First-principles data

transition-state theory on optB88-vdW//r2SCAN+rVV10 gives tricarbonyl(trimethylenemethane)ruthenium adsorbed on a full inhibitor layer of (dimethylamino)trimethylsilane (bound by SiMe3(NMe2) + H* → SiC3H9* + C2H7N; 0.7 per nm²) on methyl-functionalized amorphous SiO2 (model of SiOCH) with 2.8 Si-CH3/nm² and 1.4 OH/nm² (A = 1.45 nm², P = 10 Pa) (remark: not checked against measurements; one patch of a glass that a learned potential made; the slab may have a lower form; with estimated vibrations) a log10(θ) at adsorption-desorption equilibrium for the intact molecule, 250 °C, reactions ignored of -7.4. transition-state theory on r2SCAN+rVV10 gives tetrakis(dimethylamido)hafnium adsorbed on a full inhibitor layer of aniline (bound by aniline + OH* → C6H6N* + H2O; 2.7 per nm²) on amorphous TiO2 surface with an OH density of 4.1 nm⁻² (A = 1.46 nm², P = 10 Pa) (remark: not checked against measurements; one patch of a glass that a learned potential made; with estimated vibrations) a log10(θ) at adsorption-desorption equilibrium for the intact molecule, 250 °C, reactions ignored of 0.0. transition-state theory on rev-vdW-DF2//r2SCAN+rVV10 gives MoCl5 adsorbed on a full inhibitor layer of hexafluoroacetylacetone (enol) (bound by Hhfac + NH2* → C5HO2F6* + NH3; 1.7 per nm²), less one molecule per cell, on a-Si3N4 surface bearing 4.3 NH2 groups and 4.3 NH groups per nm² (A = 1.16 nm², P = 10 Pa) (remark: not checked against measurements; one patch of a glass that a learned potential made; the slab has a lower form; with estimated vibrations) a log10(θ) at adsorption-desorption equilibrium for the intact molecule, 400 °C, reactions ignored of -5.8. transition-state theory on r2SCAN+rVV10 predicts that p-toluidine adsorbed on bare Mo(110) (1.12 nm² cell, gas at 10 Pa) has a log10(θ) at adsorption-desorption equilibrium for the intact molecule, 250 °C, reactions ignored of 0.0. transition-state theory on optB88-vdW//r2SCAN+rVV10 predicts that tetrakis(dimethylamido)hafnium adsorbed on a full inhibitor layer of bis(dimethylamino)dimethylsilane (bound by SiMe2(NMe2)2 + H* → SiC4H12N* + C2H7N; 1.7 per nm²) on amorphous HfO2 surface with an OH density of 6.7 nm⁻² (A = 1.19 nm², P = 10 Pa) (remark: not checked against measurements; one patch of a glass that a learned potential made; with estimated vibrations) has a log10(θ) at adsorption-desorption equilibrium for the intact molecule, 250 °C, reactions ignored of -4.9. transition-state theory on optB88-vdW//r2SCAN+rVV10 predicts that RuO4 adsorbed on a full inhibitor layer of acetic acid (bound by AcOH → C2H3O2* + ½ H2; 6.7 per nm²), less one molecule per cell, on bare Cu(111) slab (A = 1.48 nm², P = 10 Pa) (remark: not checked against measurements; the inhibitors move aside, over an unknown barrier; with estimated vibrations) has a log10(θ) at adsorption-desorption equilibrium for the intact molecule, 250 °C, reactions ignored of 0.0. transition-state theory on rev-vdW-DF2//r2SCAN+rVV10 gives bis(2,4-dimethylpentadienyl)ruthenium adsorbed on a full inhibitor layer of bis(dimethylamino)dimethylsilane (bound by SiMe2(NMe2)2 → SiC6H17N2* + ½ H2; 1.9 per nm²), less one molecule per cell, on bare Ru(0001) slab (A = 1.57 nm², P = 10 Pa) (remark: not checked against measurements; with estimated vibrations) a log10(θ) at adsorption-desorption equilibrium for the intact molecule, 250 °C, reactions ignored of -10.2. transition-state theory on optB88-vdW//r2SCAN+rVV10 predicts that MoCl5 adsorbed on a full inhibitor layer of trichloro(propyl)silane (bound by Si(nPr)Cl3 → SiC3H7* + 3 Cl*; 1.3 per nm²), less one molecule per cell, on bare W(110) slab (A = 1.48 nm², P = 10 Pa) (remark: not checked against measurements; the inhibitors move aside, over an unknown barrier; with estimated vibrations) has a log10(θ) at adsorption-desorption equilibrium for the intact molecule, 400 °C, reactions ignored of 0.0. transition-state theory on optB88-vdW//r2SCAN+rVV10 gives HfCl4 adsorbed on a full inhibitor layer of (dimethylamino)trimethylsilane (bound by SiMe3(NMe2) + H* → SiC3H9* + C2H7N; 2.7 per nm²) on amorphous Al2O3 with 7.2 OH per nm² (1.11 nm² cell, gas at 10 Pa) (remark: not checked against measurements; one patch of a glass that a learned potential made; the slab has a lower form; with estimated vibrations) a log10(θ) at adsorption-desorption equilibrium for the intact molecule, 250 °C, reactions ignored of -6.8. transition-state theory on optB88-vdW//r2SCAN+rVV10 gives tetrakis(dimethylamido)zirconium adsorbed on a full inhibitor layer of bis(dimethylamino)dimethylsilane (bound by SiMe2(NMe2)2 + H* → SiC4H12N* + C2H7N; 2.3 per nm²) on hydroxylated ZrO2(-111) in the monoclinic phase, with 4.5 bridging OH/nm² (A = 1.33 nm², P = 10 Pa) (remark: not checked against measurements; the reference layer relaxed to a lower form; with estimated vibrations) a log10(θ) at adsorption-desorption equilibrium for the intact molecule, 250 °C, reactions ignored of -8.1. transition-state theory on rev-vdW-DF2//r2SCAN+rVV10 gives acetic acid adsorbed on TiN(111) capped by 1 ML O in the next-layer N positions, with one in three O bearing H (A = 0.93 nm², P = 10 Pa) (remark: not checked against measurements) a log10(θ) at adsorption-desorption equilibrium for the intact molecule, 250 °C, reactions ignored of -4.9. transition-state theory on r2SCAN+rVV10 gives ethanol adsorbed on Mo native oxide, modeled as a-MoO3 with 4.1 OH/nm² (A = 1.46 nm², P = 10 Pa) (remark: not checked against measurements; one patch of a glass that a learned potential made) a log10(θ) at adsorption-desorption equilibrium for the intact molecule, 250 °C, reactions ignored of -2.4.